## Pt1 Si3 Y2 (space group P6/mmm), point defect Hf(Y) (next to 12 Si), 1 out of 8
r2SCAN results
unit cell dimension a: 8.072 Å
unit-cell parameter c: 4.056 Å
average of the 12 shortest interatomic distances from the doping site: 3.049 Å
relative change in volume per atom: -2.114 %

## Mn3IrPt11Ga (space group P4mm)
r2SCAN results
unit cell dimension a: 3.892 Å
unit-cell parameter c: 15.67 Å

## ordered Sn0.5Ge0.5Se (space group P21/m)
r2SCAN+rVV10 results
unit cell dimension a: 9.083 Å
b: 3.967 Å
unit-cell parameter c: 11.34 Å
mass density: 5.677 g/cm^3
mean distance to the closest neighbouring atom: 2.625 Å
conventional unit cell angle β: 90.58 degrees

## Nb4Cu3 (space group Cmmm), Mo substituting for Nb (15-fold site), 1 in 16
r2SCAN results
unit cell dimension a: 4.935 Å
b: 8.540 Å
unit-cell parameter c: 5.015 Å
average of the 15 shortest interatomic distances from the doping site: 2.947 Å
relative change in volume per atom: -0.652 %

## Ca1 In5 O8 (space group F-43m), point defect Zn(In) (4-fold site), 1 out of 20
r2SCAN results
unit cell dimension a: 9.234 Å
average of the 4 shortest interatomic distances from the doping site: 2.082 Å
relative change in volume per atom: -1.371 %

## Rb1 Se2 V1 (space group Fddd)
PBEsol results
unit cell dimension a: 5.696 Å
b: 13.46 Å
unit-cell parameter c: 24.39 Å

## HfMo3Se2Te6 (space group P3m1), Bi substituting for Te (site 5 of 6), 1 in 24
r2SCAN+rVV10 results
unit cell dimension a: 3.562 Å
unit-cell parameter c: 27.82 Å
average of the 3 shortest interatomic distances from the doping site: 2.879 Å
relative change in volume per atom: 0.015 %

## ordered Mg0.5Cd0.5Te (space group Cm), point defect Zn(Cd) (site 1 of 2), 1 out of 12
HSE06 results
unit cell dimension a: 15.24 Å
b: 4.599 Å
unit-cell parameter c: 7.943 Å
average of the 4 shortest interatomic distances from the doping site: 2.691 Å
relative change in volume per atom: -0.801 %

## Mo3 N1 Ni2 (space group P4132), point defect S(N), 1 out of 4
r2SCAN results
unit cell dimension a: 6.703 Å
average of the 6 shortest interatomic distances from the doping site: 2.245 Å
relative change in volume per atom: 4.308 %

## Hf2 Se6 Sn1, point defect Pb(Sn) in a sheet, 1 out of 4
HSE06 results
unit cell dimension a: 6.596 Å
distance between the outermost atomic planes: 3.185 Å
average of the 6 shortest interatomic distances from the doping site: 2.799 Å
relative variation of the area per atom: 0.494 %

## BiO2 (space group C2/c), Zr substituting for Bi (6-fold site), 1 in 12
r2SCAN results
unit cell dimension a: 12.38 Å
b: 5.193 Å
unit-cell parameter c: 5.567 Å
average of the 6 shortest interatomic distances from the doping site: 2.108 Å
relative change in volume per atom: -0.941 %

## Ti3MoC4 (space group C2/m)
r2SCAN results
unit cell dimension a: 10.16 Å
b: 3.058 Å
unit-cell parameter c: 5.294 Å
mass density: 5.897 g/cm^3
mean distance to the closest neighbouring atom: 2.148 Å
conventional unit cell angle β: 100.2 degrees

## Cd3 Mg1 Se6 Zn2 (space group P3m1)
HSE06 results
unit cell dimension a: 4.209 Å
unit-cell parameter c: 20.80 Å

## Au1 Sb1 Se3 Sr1 (space group P21/m)
r2SCAN results
unit cell dimension a: 8.325 Å
b: 4.037 Å
unit-cell parameter c: 9.892 Å

## In2PAs (space group R3)
r2SCAN results
unit cell dimension a: 10.39 Å
unit-cell parameter c: 12.72 Å

## Hf1 N3 Y2 (space group I4/mmm)
r2SCAN results
unit cell dimension a: 3.370 Å
unit-cell parameter c: 14.23 Å

## Ge1 La2 Mg1 O6 (space group R-3), point defect Fe(Mg), 1 out of 4
HSE06 results
unit cell dimension a: 5.541 Å
unit-cell parameter c: 13.26 Å
average of the 6 shortest interatomic distances from the doping site: 2.090 Å
relative change in volume per atom: 0.675 %

## CuZn8 (space group I4/mmm)
r2SCAN results
unit cell dimension a: 8.064 Å
unit-cell parameter c: 3.808 Å
mass density: 7.865 g/cm^3
mean distance to the closest neighbouring atom: 2.656 Å
smallest interatomic separation: 2.643 Å

## Sc2ZrNi4Si4 (space group Immm)
r2SCAN results
unit cell dimension a: 3.821 Å
b: 6.409 Å
unit-cell parameter c: 12.61 Å

## post-perovskite MgSiO3, point defect C(Si), 1 out of 6
PBEsol results
unit cell dimension a: 2.712 Å
b: 9.263 Å
unit-cell parameter c: 6.868 Å
average of the 6 shortest interatomic distances from the doping site: 1.931 Å
relative change in volume per atom: 5.454 %

## L12 TiPd3, point defect Sc(Ti), 25% Sc-doped
r2SCAN results
unit cell dimension a: 3.911 Å
average of the 12 shortest interatomic distances from the doping site: 2.793 Å
relative change in volume per atom: 1.389 %

## Mg1 Ru2 Ta1 (space group Fm-3m)
r2SCAN results
unit cell dimension a: 6.224 Å
mass density: 11.22 g/cm^3
mean distance to the closest neighbouring atom: 2.695 Å
smallest interatomic separation: 2.695 Å

## Al1 Ca1 Cu2, (11-20)-cut slab, slab thickness of about 10 Å
PBEsol results
unit cell dimension a: 5.661 Å
b: 7.029 Å
mean distance to the closest neighbouring atom: 2.548 Å
distance between the outermost atomic planes: 8.396 Å

## ZnP2 (space group Pna21)
r2SCAN results
unit cell dimension a: 9.226 Å
b: 5.110 Å
unit-cell parameter c: 5.006 Å

## Fe7 Nb6 (space group R-3m), point defect Hf(Nb) (8-fold site), 4.17% Hf-doped
PBEsol results
unit cell dimension a: 4.806 Å
unit-cell parameter c: 26.40 Å
average of the 8 shortest interatomic distances from the doping site: 2.692 Å
relative change in volume per atom: 0.356 %

## Br1 Cd1 Cl2 Cs1 (space group P4/mmm), point defect S(Cl), 1 out of 12
PBEsol results
unit cell dimension a: 5.229 Å
unit-cell parameter c: 5.462 Å
average of the 2 shortest interatomic distances from the doping site: 2.542 Å
relative change in volume per atom: 0.404 %

## Pd1 Se4 Sn1, two-dimensional structure
r2SCAN results
unit cell dimension a: 3.772 Å
b: 6.491 Å
distance between the outermost atomic planes: 3.013 Å

## Ag1 Ga4 Ge3 Sr2 (space group C222), point defect Si(Ga) (site 2 of 3), 1 out of 12
r2SCAN results
unit cell dimension a: 6.495 Å
b: 6.541 Å
unit-cell parameter c: 10.21 Å
average of the 4 shortest interatomic distances from the doping site: 2.563 Å
relative change in volume per atom: -0.300 %

## Ag9 Ga2 Sn1 (space group P4/mmm), point defect Pd(Ag) (site 2 of 4), 1 out of 18
r2SCAN results
unit cell dimension a: 4.153 Å
unit-cell parameter c: 12.14 Å
average of the 12 shortest interatomic distances from the doping site: 2.841 Å
relative change in volume per atom: -0.936 %

## Fe13 Ga3 (space group Amm2), point defect Zn(Ga) (next to 12 Fe and 2 Ga), 1 out of 6
r2SCAN results
unit cell dimension a: 8.190 Å
b: 5.696 Å
unit-cell parameter c: 8.301 Å
average of the 14 shortest interatomic distances from the doping site: 2.685 Å
relative change in volume per atom: -0.237 %

## Co6 Cu1 Ni7 (space group P3m1)
PBEsol results
unit cell dimension a: 2.455 Å
unit-cell parameter c: 28.04 Å

## AlB2-type MnB2, point defect Se(B), 1 out of 16
r2SCAN results
unit cell dimension a: 3.074 Å
unit-cell parameter c: 3.296 Å
average of the 3 shortest interatomic distances from the doping site: 2.011 Å
relative change in volume per atom: 14.08 %